Computed values

Within LDA, CsRb2P in Fm-3m is found to have a hole mass (harmonic mean over directions) of 0.804 m_e.
Within PBEsol, PbAl2Si2O8 in P-3 (remark: doubtful) is found to have a hole mass (harmonic mean over directions) of 2.393 m_e.
Within PBEsol, BaCdS2O8 in R-3 (remark: doubtful) is found to have a hole mass (harmonic mean over directions) of 3.454 m_e.
Na2PtI4Br2 in P-1 was studied in rVV10, where its hole mass (harmonic mean over directions) equals 0.585 m_e, its shear modulus (Hill average) equals 7.54 GPa, its Young's modulus (Hill average) equals 19.85 GPa, its highest zone-centre vibration of the computed cell equals 198.0 cm⁻¹, its energy of mixing from Na2PtI6 and Na2PtBr6 in the R-3 structure equals 5.763 meV/atom and its Poisson's ratio (Hill average) equals 0.316.
Within LDA, Na3ReO4 in I-42m is found to have a hole mass (harmonic mean over directions) of 4.843 m_e, a shear modulus (Hill average) of 22.69 GPa, a Young's modulus (Hill average) of 59.55 GPa, an elastic constant C11 of 139.1 GPa and an elastic constant C12 of 44.76 GPa.
Within PBEsol, PbGe4S2Se3 in R3m (remark: doubtful: the gap is so narrow that the bands may be inverted) is found to have a hole mass (harmonic mean over directions) of 0.198 m_e.
Within r2SCAN, BaSBr in Immm (remark: doubtful) is found to have a hole mass (harmonic mean over directions) of 3.413 m_e.
Within HISS, HgSnSe in P3m1 (remark: doubtful: the gap is so narrow that the bands may be inverted) is found to have a hole mass (harmonic mean over directions) of 0.370 m_e.
KNaZn2P2 in P-3m1 was studied in PBEsol, where its hole mass (harmonic mean over directions) equals 0.198 m_e, its shear modulus (Hill average) equals 29.88 GPa, its Young's modulus (Hill average) equals 72.82 GPa, its elastic constant C11 equals 138.6 GPa and its elastic constant C12 equals 41.26 GPa.
Within optB88-vdW, RaBaSe2 in R-3m is found to have a hole mass (harmonic mean over directions) of 0.485 m_e.
Within r2SCAN, Li2ZnPbO4 in I-42m is found to have a hole mass (harmonic mean over directions) of 1.017 m_e.
Within SCAN, LiTaOsSi in F-43m is found to have a hole mass (harmonic mean over directions) of 0.482 m_e.
Within OFR2, Ba2H2O2ClBr in P3m1 (remark: doubtful) is found to have a hole mass (harmonic mean over directions) of 3.857 m_e.
Al2PBi in Pmc2_1 was studied in MGGAC, where its hole mass (harmonic mean over directions) equals 0.318 m_e.
ZnAlAsO in Pca2_1 was studied in PBEsol+D3, where its hole mass (harmonic mean over directions) equals 0.621 m_e.
Within r2SCAN+SOC, Ag2ZnSiS2TeSe in Cm is found to have a hole mass (harmonic mean over directions) of 0.582 m_e.
Within r2SCAN, Tl3SO4F in P-43m is found to have a hole mass (harmonic mean over directions) of 0.979 m_e.
Within r2SCAN, Pb3CdSe2Te2 in R3m is found to have a hole mass (harmonic mean over directions) of 0.296 m_e.
Within mBEEF, MgCdZn2S4 in I-4 is found to have a hole mass (harmonic mean over directions) of 0.518 m_e.
Within OFR2, Be2Cd3S3Se2 in R3m is found to have a hole mass (harmonic mean over directions) of 0.395 m_e.
ZnHfN2 in I-42d was studied in r2SCAN+D3(BJ) (remark: doubtful), where its hole mass (harmonic mean over directions) equals 1.080 m_e.
LuIn6GaN8 in P3m1 was studied in r2SCAN, where its hole mass (harmonic mean over directions) equals 0.278 m_e.
Within r2SCAN+D4, BiSb3Te4S2 in Pm is found to have a hole mass (harmonic mean over directions) of 0.141 m_e.
Ca3SnPb2Te6 in C2/m was studied in r2SCAN, where its hole mass (harmonic mean over directions) equals 0.117 m_e and its energy of mixing from CaSnTe2 and CaPbTe2 in the P4/mmm structure equals 0.581 meV/atom.